Within MS-PBEl, monoclinic Y6AsPTe4 (space group P21/m) (SL with (m, n) = (2, 2)) is found to have a density of states within about 0.4 eV of the Fermi energy of 0.472 states/eV per atom.
monoclinic Ru2Nb5Ta5 (space group P2/m) (SL with (m, n) = (1, 1)) was studied in DFT (PBEsol), where its density of states within about 0.4 eV of the Fermi energy equals 0.721 states/eV per atom.
Within HISS, tetragonal NiSiGe (space group P4/nmm) (SL with (m, n) = (1, 1)) is found to have a density of states within about 0.4 eV of the Fermi energy of 0.229 states/eV per atom.
Within r2SCAN meta-GGA, Ti4CO2N (space group P4/mmm) (2 + 2 superlattice) is found to have a density of states within about 0.4 eV of the Fermi energy of 0.500 states/eV per atom.